Calculated properties

Nb5VRh2 in No. 115 by r2SCAN => free-carrier plasma energy without interband screening 3.65 eV, minimum unscreened ħω_p over polarizations 3.44 eV, lowest plasmon energy 10.44 eV, negative of the ratio of the real to the imaginary part of the permittivity at 633 nm 0.14, solar energy absorption of an opaque layer 32 %, visible transmittance T_vis at a film thickness of 10 nm 11 %
Sr3Ir4Ge4 in Immm by r2SCAN => free-carrier plasma energy without interband screening 3.02 eV, minimum unscreened ħω_p over polarizations 2.16 eV, lowest plasmon energy 14.50 eV, negative of the ratio of the real to the imaginary part of the permittivity at 633 nm 0.02, solar energy absorption of an opaque layer 46 %, visible transmittance T_vis at a film thickness of 10 nm 28 %
LaCuAs in P63/mmc by r2SCAN => free-carrier plasma energy without interband screening 3.17 eV, minimum unscreened ħω_p over polarizations 2.47 eV, lowest plasmon energy 13.86 eV, solar energy absorption of an opaque layer 57 %, visible transmittance T_vis at a film thickness of 10 nm 30 %, hyperbolic bandwidth 0.03 eV
B2 MgAu in Pm-3m by r2SCAN => free-carrier plasma energy without interband screening 9.00 eV, lowest plasmon energy 7.66 eV, negative of the ratio of the real to the imaginary part of the permittivity at 633 nm 2.3, solar energy absorption of an opaque layer 14 %, visible transmittance T_vis at a film thickness of 10 nm 23 %, average interband ε₂ between 800 and 2500 nm 20
Sr2Zn2In in No. 15 by r2SCAN => free-carrier plasma energy without interband screening 2.73 eV, minimum unscreened ħω_p over polarizations 2.48 eV, lowest plasmon energy 10.39 eV, negative of the ratio of the real to the imaginary part of the permittivity at 633 nm 0.85, solar energy absorption of an opaque layer 36 %, visible transmittance T_vis at a film thickness of 10 nm 35 %
Au3Sn2Bi in No. 11 by r2SCAN => free-carrier plasma energy without interband screening 6.41 eV, minimum unscreened ħω_p over polarizations 5.99 eV, lowest plasmon energy 10.74 eV, negative of the ratio of the real to the imaginary part of the permittivity at 633 nm 1.5, solar energy absorption of an opaque layer 17 %, visible transmittance T_vis at a film thickness of 10 nm 18 %
Y3NiAl in No. 62 by r2SCAN => free-carrier plasma energy without interband screening 2.58 eV, minimum unscreened ħω_p over polarizations 1.78 eV, lowest plasmon energy 12.86 eV, negative of the ratio of the real to the imaginary part of the permittivity at 633 nm 0.16, solar energy absorption of an opaque layer 40 %, visible transmittance T_vis at a film thickness of 10 nm 28 %
LaMg6In2 in No. 123 by r2SCAN => free-carrier plasma energy without interband screening 4.60 eV, lowest plasmon energy 11.32 eV, negative of the ratio of the real to the imaginary part of the permittivity at 633 nm 0.71, solar energy absorption of an opaque layer 28 %, visible transmittance T_vis at a film thickness of 10 nm 18 %, hyperbolic bandwidth 0.00 eV
La3Pd5 in No. 63 by r2SCAN => free-carrier plasma energy without interband screening 2.81 eV, minimum unscreened ħω_p over polarizations 2.70 eV, lowest plasmon energy 10.13 eV, solar energy absorption of an opaque layer 47 %, visible transmittance T_vis at a film thickness of 10 nm 28 %, hyperbolic bandwidth 0.00 eV
Ag5Br4F2 in No. 12 by r2SCAN+rVV10 => free-carrier plasma energy without interband screening 1.51 eV, minimum unscreened ħω_p over polarizations 0.74 eV, lowest plasmon energy 1.61 eV, width of the transparent region above the plasmon frequency 0.00 eV, solar energy absorption of an opaque layer 81 %, visible transmittance T_vis at a film thickness of 10 nm 93 %
BaCu5In in No. 119 by r2SCAN => free-carrier plasma energy without interband screening 4.32 eV, minimum unscreened ħω_p over polarizations 4.23 eV, lowest plasmon energy 11.40 eV, negative of the ratio of the real to the imaginary part of the permittivity at 633 nm 0.89, solar energy absorption of an opaque layer 35 %, visible transmittance T_vis at a film thickness of 10 nm 36 %
Mn2RuZnN in No. 123 by r2SCAN => free-carrier plasma energy without interband screening 3.21 eV, minimum unscreened ħω_p over polarizations 2.94 eV, lowest plasmon energy 13.72 eV, solar energy absorption of an opaque layer 48 %, visible transmittance T_vis at a film thickness of 10 nm 22 %, hyperbolic bandwidth 0.00 eV
Mg4Ru in I4/m by r2SCAN => free-carrier plasma energy without interband screening 3.97 eV, minimum unscreened ħω_p over polarizations 3.58 eV, lowest plasmon energy 11.93 eV, solar energy absorption of an opaque layer 44 %, visible transmittance T_vis at a film thickness of 10 nm 25 %, hyperbolic bandwidth 0.00 eV
Ba2Pd4Zn3In in No. 115 by r2SCAN => free-carrier plasma energy without interband screening 3.87 eV, minimum unscreened ħω_p over polarizations 2.81 eV, lowest plasmon energy 9.40 eV, negative of the ratio of the real to the imaginary part of the permittivity at 633 nm 0.67, solar energy absorption of an opaque layer 35 %, visible transmittance T_vis at a film thickness of 10 nm 36 %
Pd3B in No. 62 by r2SCAN => free-carrier plasma energy without interband screening 4.53 eV, minimum unscreened ħω_p over polarizations 3.67 eV, negative of the ratio of the real to the imaginary part of the permittivity at 633 nm 0.41, solar energy absorption of an opaque layer 36 %, visible transmittance T_vis at a film thickness of 10 nm 26 %, hyperbolic bandwidth 0.00 eV
SrAgPb2Cl8 in No. 10 by r2SCAN+rVV10 => free-carrier plasma energy without interband screening 1.51 eV, minimum unscreened ħω_p over polarizations 0.16 eV, lowest plasmon energy 1.25 eV, interband threshold energy E_ib 1.65 eV, width of the transparent region above the plasmon frequency 0.41 eV, solar energy absorption of an opaque layer 84 %
Ba3Cu2Sb4 in No. 12 by r2SCAN+rVV10 => free-carrier plasma energy without interband screening 2.25 eV, minimum unscreened ħω_p over polarizations 1.16 eV, lowest plasmon energy 11.33 eV, solar energy absorption of an opaque layer 64 %, visible transmittance T_vis at a film thickness of 10 nm 40 %, hyperbolic bandwidth 0.07 eV
ZrPtZn11 in No. 12 by r2SCAN => free-carrier plasma energy without interband screening 4.91 eV, minimum unscreened ħω_p over polarizations 4.27 eV, lowest plasmon energy 13.38 eV, negative of the ratio of the real to the imaginary part of the permittivity at 633 nm 0.22, solar energy absorption of an opaque layer 36 %, visible transmittance T_vis at a film thickness of 10 nm 24 %
RbCdIn6 in No. 123 by r2SCAN => free-carrier plasma energy without interband screening 3.90 eV, minimum unscreened ħω_p over polarizations 2.42 eV, lowest plasmon energy 10.11 eV, negative of the ratio of the real to the imaginary part of the permittivity at 633 nm 0.38, solar energy absorption of an opaque layer 31 %, visible transmittance T_vis at a film thickness of 10 nm 23 %
Y2Ni5B4 in No. 12 by r2SCAN => free-carrier plasma energy without interband screening 3.09 eV, minimum unscreened ħω_p over polarizations 2.58 eV, lowest plasmon energy 17.44 eV, negative of the ratio of the real to the imaginary part of the permittivity at 633 nm 0.21, solar energy absorption of an opaque layer 45 %, visible transmittance T_vis at a film thickness of 10 nm 33 %
Pd8AgSb2 in Immm by r2SCAN => free-carrier plasma energy without interband screening 4.70 eV, minimum unscreened ħω_p over polarizations 4.12 eV, negative of the ratio of the real to the imaginary part of the permittivity at 633 nm 0.47, solar energy absorption of an opaque layer 35 %, visible transmittance T_vis at a film thickness of 10 nm 27 %, hyperbolic bandwidth 0.00 eV
BaPtAu3 in No. 194 by r2SCAN => free-carrier plasma energy without interband screening 3.53 eV, minimum unscreened ħω_p over polarizations 2.87 eV, lowest plasmon energy 10.81 eV, solar energy absorption of an opaque layer 52 %, visible transmittance T_vis at a film thickness of 10 nm 30 %, hyperbolic bandwidth 0.00 eV
ordered Pt2Ge0.5Si0.5 in No. 123 by r2SCAN => free-carrier plasma energy without interband screening 7.19 eV, minimum unscreened ħω_p over polarizations 5.96 eV, lowest plasmon energy 20.52 eV, negative of the ratio of the real to the imaginary part of the permittivity at 633 nm 0.37, solar energy absorption of an opaque layer 34 %, visible transmittance T_vis at a film thickness of 10 nm 28 %
K8PaO6 in R-3 by r2SCAN+rVV10 => free-carrier plasma energy without interband screening 1.47 eV, minimum unscreened ħω_p over polarizations 0.06 eV, lowest plasmon energy 1.07 eV, interband threshold energy E_ib 4.73 eV, width of the transparent region above the plasmon frequency 3.66 eV, solar energy absorption of an opaque layer 86 %
V3W in P4/mmm by r2SCAN => free-carrier plasma energy without interband screening 5.86 eV, minimum unscreened ħω_p over polarizations 5.43 eV, lowest plasmon energy 11.74 eV, solar energy absorption of an opaque layer 36 %, visible transmittance T_vis at a film thickness of 10 nm 19 %, hyperbolic bandwidth 0.00 eV
Ba2PdZn6Al in No. 166 by r2SCAN => free-carrier plasma energy without interband screening 2.91 eV, lowest plasmon energy 10.45 eV, negative of the ratio of the real to the imaginary part of the permittivity at 633 nm 0.41, solar energy absorption of an opaque layer 37 %, visible transmittance T_vis at a film thickness of 10 nm 25 %, hyperbolic bandwidth 0.00 eV
Ba3Au2Sn7 in No. 65 by r2SCAN => free-carrier plasma energy without interband screening 3.35 eV, minimum unscreened ħω_p over polarizations 2.09 eV, lowest plasmon energy 11.23 eV, negative of the ratio of the real to the imaginary part of the permittivity at 633 nm 0.37, solar energy absorption of an opaque layer 37 %, visible transmittance T_vis at a film thickness of 10 nm 28 %
Hf3Al3C in No. 227 by r2SCAN => free-carrier plasma energy without interband screening 2.38 eV, lowest plasmon energy 16.71 eV, solar energy absorption of an opaque layer 45 %, visible transmittance T_vis at a film thickness of 10 nm 26 %, average interband ε₂ between 800 and 2500 nm 39
Sr2RhTiO6 in No. 225 by r2SCAN => free-carrier plasma energy without interband screening 2.22 eV, lowest plasmon energy 0.94 eV, width of the transparent region above the plasmon frequency 1.33 eV, solar energy absorption of an opaque layer 77 %, visible transmittance T_vis at a film thickness of 10 nm 82 %, average interband ε₂ between 800 and 2500 nm 0.17
Co3InGe2 in No. 191 by r2SCAN => free-carrier plasma energy without interband screening 2.99 eV, lowest plasmon energy 15.97 eV, solar energy absorption of an opaque layer 46 %, visible transmittance T_vis at a film thickness of 10 nm 30 %, average interband ε₂ between 800 and 2500 nm 39
La2ZnSn in No. 225 by r2SCAN => free-carrier plasma energy without interband screening 3.57 eV, lowest plasmon energy 11.82 eV, solar energy absorption of an opaque layer 43 %, visible transmittance T_vis at a film thickness of 10 nm 21 %, average interband ε₂ between 800 and 2500 nm 34
YNi2Tl in No. 51 by r2SCAN => free-carrier plasma energy without interband screening 4.04 eV, minimum unscreened ħω_p over polarizations 3.78 eV, lowest plasmon energy 11.66 eV, negative of the ratio of the real to the imaginary part of the permittivity at 633 nm 0.28, solar energy absorption of an opaque layer 38 %, visible transmittance T_vis at a film thickness of 10 nm 26 %